Simulation summary

harmonic transition-state theory on r2SCAN+rVV10//rev-vdW-DF2 gives the CH<sub>3</sub>C + O → CH<sub>2</sub>C + OH reaction with all species adsorbed on Mo(321) (remark: the same calculation in rev-vdW-DF2 missed its lab check on barriers) a log10 of the forward rate constant in s⁻¹ (200 °C, per site at unit coverages) of 0.2, a log10 of the forward rate constant in s⁻¹ (300 °C, per site at unit coverages) of 2.4, a log10 of the forward rate constant in s⁻¹ (400 °C, per site at unit coverages) of 4.0 and a log10 of the backward rate constant in s⁻¹ (300 °C, per site at unit coverages) of 3.5.
harmonic transition-state theory on r2SCAN+rVV10//rev-vdW-DF2 gives SiF<sub>3</sub>CH<sub>3</sub>* → SiF<sub>2</sub>CH<sub>3</sub>* + F* on the Si-terminated TaSi<sub>2</sub>(10-12) surface (remark: the same calculation in rev-vdW-DF2 missed its lab check on barriers) a log10 of the forward rate constant in s⁻¹ (200 °C) of 2.8, a log10 of the forward rate constant in s⁻¹ (300 °C) of 4.4, a log10 of the forward rate constant in s⁻¹ (400 °C) of 5.5, a log10 of the backward rate constant in s⁻¹ (300 °C, per site at unit coverages) of 5.1 and a log10 of the reaction probability per collision from the gas (300 °C) of -8.4.
harmonic transition-state theory on optB88-vdW//rev-vdW-DF2 gives the reaction Cu(hfac)(vtms)* → Cu(vtms)* + hfac* on Al-terminated θ-CuAl2(001) (hfac: hexafluoroacetylacetonate, vtms: vinyltrimethylsilane, SiC5H12) (remark: the same calculation in rev-vdW-DF2 missed its lab check on barriers; the barrier may be too low, as DFT didn't follow the whole path; it probably has a faster way to split) a log10 of the forward rate constant in s⁻¹ (200 °C) of 11.9, a log10 of the forward rate constant in s⁻¹ (300 °C) of 12.1, a log10 of the forward rate constant in s⁻¹ (400 °C) of 12.2 and a log10 of the reaction probability per collision from the gas (300 °C) of 0.0.
harmonic transition-state theory on optB88-vdW//rev-vdW-DF2 predicts that BN* dissociation to B* and N* on the Ir(211) surface (remark: the same calculation in rev-vdW-DF2 missed its lab check on barriers; the barrier may be too low, as DFT didn't follow the whole path) has a log10 of the forward rate constant in s⁻¹ (200 °C) of -0.5, a log10 of the forward rate constant in s⁻¹ (300 °C) of 1.8, a log10 of the forward rate constant in s⁻¹ (400 °C) of 3.5 and a log10 of the backward rate constant in s⁻¹ (300 °C, per site at unit coverages) of 2.0.
harmonic transition-state theory on optB88-vdW//rev-vdW-DF2 gives the reaction CH3CH2CH2* → CH3CHCH2* + H* on Ni/Si-terminated NiSi(111) (remark: the same calculation in rev-vdW-DF2 missed its lab check on barriers; the barrier may be too low, as DFT didn't follow the whole path) a log10 of the forward rate constant in s⁻¹ (200 °C) of -1.0, a log10 of the forward rate constant in s⁻¹ (300 °C) of 1.4, a log10 of the forward rate constant in s⁻¹ (400 °C) of 3.1 and a log10 of the backward rate constant in s⁻¹ (300 °C, per site at unit coverages) of 0.0.
harmonic transition-state theory on optB88-vdW//rev-vdW-DF2 gives the reaction Rh(C2H5)F* → Rh(C2H5)* + F* on Al/Rh-terminated RhAl(110) (remark: the same calculation in rev-vdW-DF2 missed its lab check on barriers) a log10 of the forward rate constant in s⁻¹ (200 °C) of 10.7, a log10 of the forward rate constant in s⁻¹ (300 °C) of 11.0, a log10 of the forward rate constant in s⁻¹ (400 °C) of 11.2 and a log10 of the backward rate constant in s⁻¹ (300 °C, per site at unit coverages) of 7.4.
harmonic transition-state theory on optB88-vdW//rev-vdW-DF2 gives the elementary step WBr<sub>2</sub>(ads) + H(ads) → WBr(ads) + HBr(ads) on tetragonal WSi<sub>2</sub>(112) with Si termination (remark: the same calculation in rev-vdW-DF2 missed its lab check on barriers; only an estimate, as no saddle converged) a log10 of the forward rate constant in s⁻¹ (200 °C, per site at unit coverages) of -2.6, a log10 of the forward rate constant in s⁻¹ (300 °C, per site at unit coverages) of 0.3, a log10 of the forward rate constant in s⁻¹ (400 °C, per site at unit coverages) of 2.3 and a log10 of the backward rate constant in s⁻¹ (300 °C, per site at unit coverages) of 13.0.
harmonic transition-state theory on r2SCAN+rVV10//rev-vdW-DF2 gives the reaction SiBrCH3* → CH3* + SiBr* on Si-terminated NbSi2(10-12) (remark: the same calculation in rev-vdW-DF2 missed its lab check on barriers) a log10 of the forward rate constant in s⁻¹ (200 °C) of 0.4, a log10 of the forward rate constant in s⁻¹ (300 °C) of 2.5, a log10 of the forward rate constant in s⁻¹ (400 °C) of 4.0 and a log10 of the backward rate constant in s⁻¹ (300 °C, per site at unit coverages) of -2.1.
harmonic transition-state theory on r2SCAN+rVV10//rev-vdW-DF2 predicts that BHOC(CF<sub>3</sub>)(CHC(CF<sub>3</sub>)(O))(ads) → BOC(CF<sub>3</sub>)(CHC(CF<sub>3</sub>)(O))(ads) + H(ads) on Ru(0001) (remark: the same calculation in rev-vdW-DF2 missed its lab check on barriers) has a log10 of the forward rate constant in s⁻¹ (200 °C) of 12.4, a log10 of the forward rate constant in s⁻¹ (300 °C) of 12.6, a log10 of the forward rate constant in s⁻¹ (400 °C) of 12.7 and a log10 of the backward rate constant in s⁻¹ (300 °C, per site at unit coverages) of 11.6.
harmonic transition-state theory on rev-vdW-DF2 gives ZnCl<sub>2</sub>* dissociation to ZnCl* + Cl* at the (0001) surface of cobalt (remark: this method missed its lab check on barriers; the saddle is mainly another motion than the bond's breaking; further bonds break past the saddle) a log10 of the forward rate constant in s⁻¹ (200 °C) of 12.1, a log10 of the forward rate constant in s⁻¹ (300 °C) of 12.2, a log10 of the forward rate constant in s⁻¹ (400 °C) of 12.2, a log10 of the backward rate constant in s⁻¹ (300 °C, per site at unit coverages) of 6.6 and a log10 of the reaction probability per collision from the gas (300 °C) of 0.0.
harmonic transition-state theory on r2SCAN+rVV10//rev-vdW-DF2 gives the reaction ZrCl2* + H* → ZrCl* + HCl* on Si-terminated ZrSi2(021) (axes c < a < b) (remark: the same calculation in rev-vdW-DF2 missed its lab check on barriers) a log10 of the forward rate constant in s⁻¹ (200 °C, per site at unit coverages) of -9.9, a log10 of the forward rate constant in s⁻¹ (300 °C, per site at unit coverages) of -5.7, a log10 of the forward rate constant in s⁻¹ (400 °C, per site at unit coverages) of -2.8 and a log10 of the backward rate constant in s⁻¹ (300 °C, per site at unit coverages) of 12.8.
harmonic transition-state theory on RPBE//rev-vdW-DF2 predicts that the reaction Rh(MeCp)(chd)* + H* → Rh(chd)* + MeCpH* on Rh(111) (MeCpH: 1-methylcyclopentadiene, chd: 1,3-cyclohexadiene) (remark: the saddle is only one stage's, and another may be higher; DFT didn't follow the whole path; the saddle is mainly another motion than the bond's breaking) has a log10 of the forward rate constant in s⁻¹ (200 °C, per site at unit coverages) of 1.5, a log10 of the forward rate constant in s⁻¹ (300 °C, per site at unit coverages) of 3.4, a log10 of the forward rate constant in s⁻¹ (400 °C, per site at unit coverages) of 4.7 and a log10 of the backward rate constant in s⁻¹ (300 °C, per site at unit coverages) of -5.3.